First-principles data

| formula | space group | functional | result |
|---|---|---|---|
| La2Sc2O | P4/mmm | r²SCAN | La 5d PDOS at EF (states/eV/La atom) 0.60; La 4f PDOS at EF (states/eV/La atom) 0.090; Sc 3d PDOS at EF (states/eV/Sc atom) 0.75; O 2p PDOS at EF (states/eV/O atom) 0.014 |
| Y2Zn15Ga2 | R-3m | r²SCAN | Y 4d PDOS at EF (states/eV/Y atom) 0.56; Zn 3d PDOS at EF (states/eV/Zn atom) 0.006; Ga 4s PDOS at EF (states/eV/Ga atom) 0.041; Ga 4p PDOS at EF (states/eV/Ga atom) 0.19 |
| LaIr2Zn5 | Immm | r²SCAN | La 5d PDOS at EF (states/eV/La atom) 0.52; La 4f PDOS at EF (states/eV/La atom) 0.089; Ir 5d PDOS at EF (states/eV/Ir atom) 0.33; Zn 3d PDOS at EF (states/eV/Zn atom) 0.008 |
| Hf3Ti2Rh3 | Immm | r²SCAN | Hf 5d PDOS at EF (states/eV/Hf atom) 0.45; Ti 3d PDOS at EF (states/eV/Ti atom) 0.69; Rh 4d PDOS at EF (states/eV/Rh atom) 0.31 |
| MgFe2Al9 | P6/mmm | r²SCAN | Fe 3d PDOS at EF (states/eV/Fe atom) 0.63; Al 3p PDOS at EF (states/eV/Al atom) 0.15 |
| Sr3Ag2Bi4 | C2/m | r2SCAN+rVV10 | Sr 4d PDOS at EF (states/eV/Sr atom) 0.061; Ag 4d PDOS at EF (states/eV/Ag atom) 0.013; Bi 6s PDOS at EF (states/eV/Bi atom) 0.007; Bi 6p PDOS at EF (states/eV/Bi atom) 0.13 |
| La12GeSi5 | Immm | r²SCAN | La 5d PDOS at EF (states/eV/La atom) 0.87; La 4f PDOS at EF (states/eV/La atom) 0.079; Ge 4s PDOS at EF (states/eV/Ge atom) 0.012; Ge 4p PDOS at EF (states/eV/Ge atom) 0.094; Si 3p PDOS at EF (states/eV/Si atom) 0.14 |
| Sr3Pd3Ga8 | Immm | r²SCAN | Sr 4d PDOS at EF (states/eV/Sr atom) 0.23; Pd 4d PDOS at EF (states/eV/Pd atom) 0.14; Ga 4s PDOS at EF (states/eV/Ga atom) 0.025; Ga 4p PDOS at EF (states/eV/Ga atom) 0.27 |
| Mg6Ni2Sn | Immm | r²SCAN | Ni 3d PDOS at EF (states/eV/Ni atom) 0.53; Sn 5s PDOS at EF (states/eV/Sn atom) 0.058; Sn 5p PDOS at EF (states/eV/Sn atom) 0.44 |
| Sc2Te | Pnma | r²SCAN | Sc 3d PDOS at EF (states/eV/Sc atom) 1.05; Te 5s PDOS at EF (states/eV/Te atom) 0.007; Te 5p PDOS at EF (states/eV/Te atom) 0.047 |
| Dy3Rh4Ge13 | Pm-3n | r²SCAN | Dy 5d PDOS at EF (states/eV/Dy atom) 0.26; Rh 4d PDOS at EF (states/eV/Rh atom) 0.19; Ge 4s PDOS at EF (states/eV/Ge atom) 0.038; Ge 4p PDOS at EF (states/eV/Ge atom) 0.24 |
| Hf2ZnAl3 | R-3m | r²SCAN | Hf 5d PDOS at EF (states/eV/Hf atom) 0.77; Zn 3d PDOS at EF (states/eV/Zn atom) 0.012; Al 3p PDOS at EF (states/eV/Al atom) 0.078 |
| Zr6Pd5Zn | P-1 | r²SCAN | Zr 4d PDOS at EF (states/eV/Zr atom) 1.06; Pd 4d PDOS at EF (states/eV/Pd atom) 0.21; Zn 3d PDOS at EF (states/eV/Zn atom) 0.014 |
| VWRh2 | P4/mmm | r²SCAN | V 3d PDOS at EF (states/eV/V atom) 1.20; W 5d PDOS at EF (states/eV/W atom) 0.80; Rh 4d PDOS at EF (states/eV/Rh atom) 0.37 |
| YAl | Pm-3m | r²SCAN | Y 4d PDOS at EF (states/eV/Y atom) 0.42; Al 3p PDOS at EF (states/eV/Al atom) 0.12 |
| EuNiIn4 | Cmcm | r²SCAN | Eu 5d PDOS at EF (states/eV/Eu atom) 0.34; Eu 4f PDOS at EF (states/eV/Eu atom) 0.45; Ni 3d PDOS at EF (states/eV/Ni atom) 0.34; In 5s PDOS at EF (states/eV/In atom) 0.058; In 5p PDOS at EF (states/eV/In atom) 0.22 |